DFT results

AlAu<sub>2</sub>La<sub>8</sub> (Imm2) / r2SCAN / interband ε<sub>2</sub> at 3 eV: 8.8 / interband ε<sub>2</sub> at 5 eV: 5.4
HfTi2C3 (Immm) / r2SCAN / interband ε<sub>2</sub> at 3 eV: 15 / interband ε<sub>2</sub> at 5 eV: 10
Al<sub>4</sub>LaNiPt<sub>2</sub> (R-3m) / r2SCAN / interband ε<sub>2</sub> at 0.5 eV: 77 / interband ε<sub>2</sub> at 0.75 eV: 34 / interband ε<sub>2</sub> at 1 eV: 26 / interband ε<sub>2</sub> at 1.25 eV: 21 / interband ε<sub>2</sub> at 1.5 eV: 15 / interband ε<sub>2</sub> at 2 eV: 11
Rh<sub>3</sub>Y<sub>2</sub>Zn (P6<sub>3</sub>/mmc) / r2SCAN / interband ε<sub>2</sub> at 3 eV: 17 / interband ε<sub>2</sub> at 5 eV: 6.6
AuGeTe (Pca2<sub>1</sub>) / r2SCAN / interband ε<sub>2</sub> at 3 eV: 21 / interband ε<sub>2</sub> at 5 eV: 6.3
La2YRh2 (P4/mbm) / r2SCAN / interband ε<sub>2</sub> at 0.5 eV: 37 / interband ε<sub>2</sub> at 0.75 eV: 45 / interband ε<sub>2</sub> at 1 eV: 47 / interband ε<sub>2</sub> at 1.25 eV: 35 / interband ε<sub>2</sub> at 1.5 eV: 27 / interband ε<sub>2</sub> at 2 eV: 27
Fe2Al (I41/amd) / r2SCAN / interband ε<sub>2</sub> at 3 eV: 12 / interband ε<sub>2</sub> at 5 eV: 7.1
AsZr<sub>2</sub> (P-62m) / r2SCAN / interband ε<sub>2</sub> at 0.5 eV: 45 / interband ε<sub>2</sub> at 0.75 eV: 33 / interband ε<sub>2</sub> at 1 eV: 33 / interband ε<sub>2</sub> at 1.25 eV: 37 / interband ε<sub>2</sub> at 1.5 eV: 38 / interband ε<sub>2</sub> at 2 eV: 26
Ba<sub>3</sub>InPd<sub>3</sub> (Cmcm) / r2SCAN / interband ε<sub>2</sub> at 3 eV: 8.3 / interband ε<sub>2</sub> at 5 eV: 3.5
VNi3Ga2 (P4/mmm) / r2SCAN / interband ε<sub>2</sub> at 3 eV: 13 / interband ε<sub>2</sub> at 5 eV: 9.7
CaIn3 (I4/mmm) / r2SCAN / interband ε<sub>2</sub> at 3 eV: 7.6 / interband ε<sub>2</sub> at 5 eV: 3.0
Ti4Co5Al (P4/mmm) / r2SCAN / interband ε<sub>2</sub> at 0.5 eV: 47 / interband ε<sub>2</sub> at 0.75 eV: 20 / interband ε<sub>2</sub> at 1 eV: 10 / interband ε<sub>2</sub> at 1.25 eV: 12 / interband ε<sub>2</sub> at 1.5 eV: 14 / interband ε<sub>2</sub> at 2 eV: 20
AsSi<sub>3</sub>Te<sub>3</sub>Y<sub>8</sub> (R-3m) / r2SCAN+rVV10 / interband ε<sub>2</sub> at 3 eV: 8.8 / interband ε<sub>2</sub> at 5 eV: 8.7
Ir<sub>2</sub>LaNSi<sub>2</sub> (I4/mmm) / r2SCAN / interband ε<sub>2</sub> at 3 eV: 11 / interband ε<sub>2</sub> at 5 eV: 7.7
Sc8PTe3S3 (R-3m) / r2SCAN / interband ε<sub>2</sub> at 0.5 eV: 62 / interband ε<sub>2</sub> at 0.75 eV: 31 / interband ε<sub>2</sub> at 1 eV: 19 / interband ε<sub>2</sub> at 1.25 eV: 12 / interband ε<sub>2</sub> at 1.5 eV: 11 / interband ε<sub>2</sub> at 2 eV: 11
VNiIr6 (Fmmm) / r2SCAN / interband ε<sub>2</sub> at 3 eV: 20 / interband ε<sub>2</sub> at 5 eV: 7.8
Cu<sub>15</sub>GeZn<sub>4</sub> (P4/mmm) / r2SCAN / interband ε<sub>2</sub> at 3 eV: 7.4 / interband ε<sub>2</sub> at 5 eV: 6.3
AlGa<sub>2</sub>Pt (Cmcm) / r2SCAN / interband ε<sub>2</sub> at 3 eV: 20 / interband ε<sub>2</sub> at 5 eV: 8.0
B<sub>2</sub>MoRu<sub>5</sub>Sc<sub>2</sub> (P4/mbm) / r2SCAN / interband ε<sub>2</sub> at 0.5 eV: 32 / interband ε<sub>2</sub> at 0.75 eV: 35 / interband ε<sub>2</sub> at 1 eV: 28 / interband ε<sub>2</sub> at 1.25 eV: 23 / interband ε<sub>2</sub> at 1.5 eV: 24 / interband ε<sub>2</sub> at 2 eV: 32
Be<sub>4</sub>MoW (P-3m1) / r2SCAN / interband ε<sub>2</sub> at 0.5 eV: 51 / interband ε<sub>2</sub> at 0.75 eV: 38 / interband ε<sub>2</sub> at 1 eV: 31 / interband ε<sub>2</sub> at 1.25 eV: 37 / interband ε<sub>2</sub> at 1.5 eV: 35 / interband ε<sub>2</sub> at 2 eV: 29
YPd2GeSi (P4/nmm) / r2SCAN / interband ε<sub>2</sub> at 0.5 eV: 64 / interband ε<sub>2</sub> at 0.75 eV: 34 / interband ε<sub>2</sub> at 1 eV: 24 / interband ε<sub>2</sub> at 1.25 eV: 23 / interband ε<sub>2</sub> at 1.5 eV: 19 / interband ε<sub>2</sub> at 2 eV: 11
In<sub>3</sub>Rh<sub>2</sub>TiZr<sub>2</sub> (Amm2) / r2SCAN / interband ε<sub>2</sub> at 0.5 eV: 63 / interband ε<sub>2</sub> at 0.75 eV: 49 / interband ε<sub>2</sub> at 1 eV: 44 / interband ε<sub>2</sub> at 1.25 eV: 37 / interband ε<sub>2</sub> at 1.5 eV: 35 / interband ε<sub>2</sub> at 2 eV: 23
dysprosium nickel arsenide (DyNi₄As₂) (P4₂/mnm) / r2SCAN / interband ε<sub>2</sub> at 3 eV: 9.6 / interband ε<sub>2</sub> at 5 eV: 8.8
europium(II) telluride (Pm-3m) / r2SCAN+rVV10 / interband ε<sub>2</sub> at 0.5 eV: 10 / interband ε<sub>2</sub> at 0.75 eV: 6.5 / interband ε<sub>2</sub> at 1 eV: 5.4 / interband ε<sub>2</sub> at 1.25 eV: 3.3 / interband ε<sub>2</sub> at 1.5 eV: 1.8 / interband ε<sub>2</sub> at 2 eV: 3.3